formula  space group  case  theory  remark  result
Pt3TeS4Se  -  neutral Te-on-Se antisite in a sheet, 36-atom cell  rev-vdW-DF2  doubtful  E$_{vac}$ − E$_{VBM}$ 5.35 eV
alpha-elemental iron  -  (110) surface plane, 5.9 Å film  PBEsol  -  average nearest-neighbor distance 2.412 Å; slab thickness between the outermost nuclei 3.983 Å; shortest interatomic distance 2.412 Å
Co$_4$Cu$_3$Ni  #166  neutral V$_{Cu}$ center, 32-atom cell  r²SCAN  -  average nearest-neighbor outward relaxation at the defect site -0.038 Å; largest displacement of a host atom 0.054 Å
titanium(II) chloride (TiCl$_2$)  #160  two-dimensional crystal, 2 layers  LDA  -  average electron effective mass 1.46 m₀
Al$_2$GaO$_6$Sc  #146  -  LDA  -  volume 9.3 Å³/atom
Al$_2$GaInO$_6$  #15  (100) surface plane, 8.0 Å film  r²SCAN  -  E$_{surf}$ 0.47 J/m2
C$_3$Hf$_2$NV$_2$  #47  neutral H$_{i}$ center, 32-atom cell  PBEsol+DMFT  -  maximum PM-phase persistent d-shell moment 0.574 Bohr magnetons; largest instantaneous d-electron local moment 1.849 Bohr magnetons
InSiTe$_3$  #162  Zn$_{In}$ center, 1 in 6  HSE06+D3(BJ)  doubtful: the run may have ended in a false, metastable or unconverged electronic or spin state  calculated width of the largest electronic gap close to E$_F$ 0.816 eV
Cu$_3$Fe$_2$Ge$_6$Mn  #12  -  PET-OMat-S (machine-learned potential)  -  volume 15.1 Å³/atom
L12 Co$_3$V  -  Ge$_{V}$ center, 1 in 8  PBEsol  -  N(E) within ~0.4 eV of E$_F$ 1.079 states/eV per atom
Ca2Pt4GaSi3  C222  Al substituting for Si (5-fold site), 1 in 9  optPBE-vdW  -  N(E) within ~0.4 eV of E$_F$ 0.471 states/eV per atom
In6Ga2As7Sb  Cm  Ge substituting for In (site 2 of 6), 1 in 18  HSE06  doubtful: it includes the strain energy of another functional's geometry  energy of substitution 1.37 eV
Ba3Ga2Si4  C2/m  (110) surface, 7.9 Å film  LDA  -  calculated electronic band gap 0.00 eV
CrNaSe$_2$  #164  -  PBEsol+DMFT  -  maximum PM-phase persistent d-shell moment 3.234 Bohr magnetons; largest instantaneous d-electron local moment 3.430 Bohr magnetons
Ba$_3$O$_9$Sc$_4$  #166  Rb$_{Ba}$ center (9-fold site), 8.33% Rb  PBEsol  doubtful: the moment doesn't fit the electron count, so bands are partly filled on this k-mesh  calculated width of the largest electronic gap close to E$_F$ 3.527 eV; calculated occupied-unoccupied gap 0.000 eV
C$_4$Nb$_4$Ti  #87  -  HISS  -  N(E) within ~0.4 eV of E$_F$ 0.261 states/eV per atom